| Formula | System | Functional | Remark | Result |
|---|---|---|---|---|
| amorphous TiO$_{2}$ with 4.1 OH per 100 Å² of surface | reaction O-H* + Hf(NMe2)4 → O-Hf(NMe2)3* + HNMe2 (Hf(NMe2)4 = tetrakis(dimethylamido)hafnium) at a full inhibitor layer of butanethiol (bound by BuSH + OH* → C4H9S* + H2O; 2.7 per nm²), less one molecule per cell,, 1.46 nm² surface unit cell, gas-phase pressure of 10 Pa | transition-state theory on r2SCAN+rVV10 | not checked against measurements; one patch of a glass that a learned potential made; with estimated vibrations | Arrhenius activation energy of the gaseous product's desorption step, 250 °C 0.67 eV; log10 A (s⁻¹) for desorption of the gaseous product at 250 °C 18.0; common logarithm of k$_{des}$ in s⁻¹ for the volatile product at 250 °C 11.6 |
| amorphous SiO$_{2}$ with 4.1 OH per 100 Å² of surface | reaction O-H* + BCl3 → O-BCl2* + HCl, 1.45 nm² surface unit cell, gas-phase pressure of 10 Pa | transition-state theory on r2SCAN+rVV10 | not checked against measurements; one patch of a glass that a learned potential made; the slab has a lower form | Arrhenius activation energy of the gaseous product's desorption step, 250 °C 0.32 eV; log10 A (s⁻¹) for desorption of the gaseous product at 250 °C 15.4; common logarithm of k$_{des}$ in s⁻¹ for the volatile product at 250 °C 12.3 |
| 2×1-reconstructed Si(100) with both atoms of each dimer terminated by one Cl apiece | reaction Ru(dmbd)(CO)3 → Ru(dmbd)(CO)2* + CO (Ru(dmbd)(CO)3 = tricarbonyl(2,3-dimethylbutadiene)ruthenium), 1.18 nm² surface unit cell, gas-phase pressure of 10 Pa | transition-state theory on HSE06-D3(BJ)//r2SCAN+rVV10 | not checked against measurements | Arrhenius activation energy of the gaseous product's desorption step, 250 °C 0.09 eV; common logarithm of k$_{des}$ in s⁻¹ for the volatile product at 250 °C 12.6 |
| amorphous HfO$_{2}$ with 6.7 OH per 100 Å² of surface | reaction O-H* + HfI4 → O-HfI3* + HI at a full inhibitor layer of butanethiol (bound by BuSH + OH* → C4H9S* + H2O; 3.3 per nm²), less one molecule per cell,, 1.19 nm² surface unit cell, gas-phase pressure of 10 Pa | transition-state theory on ωB97M-V//r2SCAN+rVV10 | not checked against measurements; one patch of a glass that a learned potential made; the separated products may be too high; with estimated vibrations | Arrhenius activation energy of the gaseous product's desorption step, 250 °C 0.42 eV; common logarithm of k$_{des}$ in s⁻¹ for the volatile product at 250 °C 11.5 |
| a-Si$_{3}$N$_{4}$ surface bearing 4.3 NH$_{2}$ groups and 4.3 NH groups per nm² | reaction Ru(PhEt)(Et-chd) → Ru(PhEt)* + Et-chd (Ru(PhEt)(Et-chd) = (1-ethyl-1,4-cyclohexadiene)(ethylbenzene)ruthenium), 1.16 nm² surface unit cell, gas-phase pressure of 10 Pa | transition-state theory on optB88-vdW//r2SCAN+rVV10 | not checked against measurements; its edge-sharing tetrahedra may be unusually reactive; one patch of a glass that a learned potential made; the slab has a lower form | Arrhenius activation energy of the gaseous product's desorption step, 250 °C 0.63 eV; common logarithm of k$_{des}$ in s⁻¹ for the volatile product at 250 °C 10.2 |
| amorphous Al2O3 with 7.2 OH per nm² | reaction Ru(tmm)(CO)3 → Ru(tmm)(CO)2* + CO (Ru(tmm)(CO)3 = tricarbonyl(trimethylenemethane)ruthenium) at a full inhibitor layer of bis(dimethylamino)dimethylsilane (bound by SiMe2(NMe2)2 + H* → SiC4H12N* + C2H7N; 1.8 per nm²), less one molecule per cell,, 1.11 nm² cell, gas at 10 Pa | transition-state theory on rev-vdW-DF2//r2SCAN+rVV10 | not checked against measurements; one patch of a glass that a learned potential made; the slab has a lower form; with estimated vibrations | Arrhenius activation energy of the gaseous product's desorption step, 250 °C 0.25 eV; common logarithm of k$_{des}$ in s⁻¹ for the volatile product at 250 °C 12.2 |
| bare TiN(100) | reaction [C2H3O2]* + Mo(C6H6)2 → [C2H3O2]Mo(C6H6)* + C6H6 at a full inhibitor layer of acetic acid (bound by AcOH → C2H3O2* + ½ H2; 5.6 per nm²), 1.78 nm² cell, gas at 10 Pa | transition-state theory on r2SCAN+rVV10 | not checked against measurements; with estimated vibrations | Arrhenius activation energy of the gaseous product's desorption step, 250 °C 0.52 eV; log10 A (s⁻¹) for desorption of the gaseous product at 250 °C 15.9; common logarithm of k$_{des}$ in s⁻¹ for the volatile product at 250 °C 10.8 |
| wurtzite CoO(0001) with 5.7 bridging OH per nm² (a model of cobalt's native oxide) | reaction Ru(EtCp)2 → C14H17Ru* + H* (by C-H scission, and then H2O leaves to the gas, taking the surface's OH with it; Ru(EtCp)2 = bis(ethylcyclopentadienyl)ruthenium), 1.40 nm² cell, gas at 10 Pa | transition-state theory on optB88-vdW//r2SCAN+rVV10 | not checked against measurements; other bonds change too; this method nearly closes the oxide's gap | Arrhenius activation energy of the gaseous product's desorption step, 250 °C 1.08 eV; common logarithm of k$_{des}$ in s⁻¹ for the volatile product at 250 °C 7.0 |
| amorphous Ta2O5 with 4.7 OH per nm² | reaction O-H* + Hf(MeCp)2Me(OMe) → O-Hf(MeCp)2(OMe)* + CH4 (Hf(MeCp)2Me(OMe) = methoxo(methyl)bis(methylcyclopentadienyl)hafnium), 1.27 nm² cell, gas at 10 Pa | transition-state theory on r2SCAN+rVV10 | not checked against measurements; one patch of a glass that a learned potential made; the slab has a lower form | Arrhenius activation energy of the gaseous product's desorption step, 250 °C 0.11 eV; log10 A (s⁻¹) for desorption of the gaseous product at 250 °C 13.3; common logarithm of k$_{des}$ in s⁻¹ for the volatile product at 250 °C 12.2 |
| hydroxylated m-ZrO$_{2}$(-111) with 4.5 bridging OH/nm² | reaction [C4H11O3P]* + Ru(tmm)(CO)3 → [C4H11O3P]Ru(tmm)(CO)2* + CO (Ru(tmm)(CO)3 = tricarbonyl(trimethylenemethane)ruthenium) at a full inhibitor layer of butylphosphonic acid (bound by BuPO3H2 + OH* → PC4H10O3* + H2O; 4.5 per nm²), 1.33 nm² surface unit cell, gas-phase pressure of 10 Pa | transition-state theory on HSE06-D3(BJ)//r2SCAN+rVV10 | not checked against measurements; the reference layer relaxed to a lower form; the separated products may be too high; with estimated vibrations | Arrhenius activation energy of the gaseous product's desorption step, 250 °C 0.43 eV; common logarithm of k$_{des}$ in s⁻¹ for the volatile product at 250 °C 7.9 |
| AlN(0001), with NH2 on three in four of the top Al atoms and NH3 on the rest | reaction Ru(tmm)(CO)3 → Ru(tmm)(CO)2* + CO (Ru(tmm)(CO)3 = tricarbonyl(trimethylenemethane)ruthenium), 1.00 nm² cell, gas at 10 Pa | transition-state theory on HSE06-D3(BJ)//r2SCAN+rVV10 | not checked against measurements; the polar slab has an unscreened field | Arrhenius activation energy of the gaseous product's desorption step, 250 °C 0.10 eV; common logarithm of k$_{des}$ in s⁻¹ for the volatile product at 250 °C 12.6 |
| Si$_{0.5}$Ge$_{0.5}$(100)-(2×1):H (1 H per dimer atom) | reaction Si-H* + HfCl4 → Si-Cl* + HfHCl3, 1.22 nm² surface unit cell, gas-phase pressure of 10 Pa | transition-state theory on optB88-vdW//r2SCAN+rVV10 | not checked against measurements; one random arrangement of the alloy | Arrhenius activation energy of the gaseous product's desorption step, 250 °C 0.56 eV; common logarithm of k$_{des}$ in s⁻¹ for the volatile product at 250 °C 11.9 |